Simulation summary

r²SCAN+D3(BJ) gives Hf-site Lu in HfZr3STe7 [P3m1, trigonal] (1 in 4) a density of states within about 0.4 eV of the Fermi energy of 0.194 states/eV per atom.

PET-MAD-S 1.6 (machine-learned potential) gives Ta-site Ti (site 2 of 3) in Ta6NbN7 [Pm, monoclinic] (1 in 12) a substitution energy of -1.5 eV.

LDA gives Sr2AuZn3 [Imm2, orthorhombic] a density of states within about 0.4 eV of the Fermi energy of 0.598 states/eV per atom.

r²SCAN+rVV10 predicts that Ge8S3Se5 [P1, triclinic] has a unit cell dimension a of 4.507 Å, a lattice parameter b of 7.459 Å and a c-axis lattice parameter of 11.43 Å.

r²SCAN gives Ni2Au3CuSn6 (11-20) [P-31m, trigonal] (10.7 Å film) a WF of 4.5 eV.

PBEsol gives HfPdAs (10-10) [P-62m, hexagonal] (11.5 Å film) a density of states within about 0.2 eV of the Fermi energy of 0.617 states/eV per atom.

r²SCAN gives Be substituting for Mg (site 2 of 2) in Mg2Cd3Zn3S8 [Pm] (1 in 4) a substitution energy of 1.3 eV.

r²SCAN+rVV10 predicts that a neutral Zn vacancy (site 2 of 3) in Mg2CdZn3Te6 [P1] (24-atom cell) (remark: doubtful: the moment doesn't fit the electron count, so bands are partly filled on this k-mesh) has a total spin moment ms of the cell of 1.631 μ_B and a maximum site-projected spin moment of 0.258 μ_B.

HLE16 gives RbLiCdS2 [C2/m, monoclinic] a CBM effective mass of 0.42 mₑ.

HSE06 predicts that CuInCl4 [I-4, tetragonal] (remark: doubtful) has a theoretical largest eigenvalue gap in the neighborhood of the Fermi level of 2.929 eV.

HSEsol predicts that Ta3W2Mo3 (100) [Immm, orthorhombic] (8.0 Å film) has a theoretical bandgap energy of 0.0 eV.

HSE03 predicts that a thin film exposing the (10-10) face of Fe3Sn (about 9 Å thick, with Ga for the outermost Sn) has a net spin moment of 2.1 μ_B/atom.

PBEsol predicts that the (001) surface of FeCo2Al8 [Immm] (15.9 Å film) (remark: not the ground state) has a density of states within about 0.2 eV of the Fermi energy of 0.362 states/eV per atom, a spin polarization near EF of 4.74 % and a maximum site-projected spin moment of 0.622 μ_B.

PBEsol gives MgPd2Ga [Fm-3m, cubic] a volume of 15 Å^3/atom.

PBEsol gives the (001) surface of ZrCo4P2 [P42/mnm] (8.7 Å film) a γ_surf of 2.7 J/m^2.

r²SCAN predicts that Hf-site Sc in CaHf2Ir2 [I4/mmm, tetragonal] (1 in 10) has a unit cell dimension a of 4.429 Å, a c-axis lattice parameter of 11.17 Å, a ⟨dNN⟩ (dopant site, 4-fold coordination) of 2.717 Å and an atomic volume change ΔΩ/Ω0 of -0.104 %.

r²SCAN gives Mg2Ni3As [P6_3/mmc, hexagonal] an enthalpy of formation of -0.4 eV per atom.

GAM predicts that Br-site Te in Cs2NiBrCl5 [I4mm, tetragonal] (1 in 4) has a theoretical electronic gap between occupied and empty levels of 0.000 eV.

HSE06 predicts that TlMnSbI6 [P312] has a theoretical largest eigenvalue gap in the neighborhood of the Fermi level of 2.694 eV, a theoretical electronic gap between occupied and empty levels of 2.694 eV and a maximum site-projected spin moment of 4.698 μ_B.

r²SCAN+SOC gives a neutral Cu vacancy in NbPdCu4 [F-43m, cubic] (24-atom cell, from the pure elements) (remark: doubtful: it includes the strain energy of another functional's geometry) an E_f of 0.9 eV.

r²SCAN predicts that Ba2Ir3O8 [C2/m, monoclinic] has a unit cell dimension a of 11.93 Å, a lattice parameter b of 6.448 Å and a c-axis lattice parameter of 5.445 Å.

vdW-DF2 gives a neutral P-on-Al antisite (site 4 of 4) in Ga2Al4N5P [P3m1] (36-atom cell, from the pure elements) (remark: doubtful: it includes the strain energy of another functional's geometry) an E_f of 6.2 eV.

r²SCAN+rVV10 gives Zr3Pt2NiGe3 [Imm2, orthorhombic] a hole conductivity effective mass (directional harmonic mean) of 0.456 mₑ.

MACE-MPA-0 (machine-learned potential) predicts that In-site Hg (site 1 of 3) in Sc2In3GaN6 [P3m1, trigonal] (1 in 9) has a substitution energy of 1.7 eV.

r²SCAN gives the (110) surface of ZnGeN2 [I-42d] (6.4 Å film) an electron affinity χ of 4.3 eV.

MACE-MPA-0 (machine-learned potential) predicts that the (100) surface of Fe3Ni2 [Pmna] (4.0 Å film) has a γ_surf of 1.9 J/m^2.

HSE06 gives barium tellurate (001) [P2_1/c, monoclinic] (20.3 Å film) an electron affinity χ of 2.1 eV.

r²SCAN gives Ta4SiSe8 (001) [F-43m, cubic] (10.3 Å film) an electron affinity χ of 4.2 eV.

r²SCAN predicts that K4Mg4As2BiSb [I4mm, tetragonal] has an incompressibility of 26 GPa.

r²SCAN predicts that La2Ta2O5Se2 [I4/mmm, tetragonal] has an enthalpy of formation of -2.8 eV per atom.

sX-LDA predicts that Rb2ZrCl2I4 [C2/m, monoclinic] has a theoretical minimum direct band gap of 2.561 eV.

HSE06+D3 gives MgVI4 [P2/m, monoclinic] a volume of 34 Å^3/atom.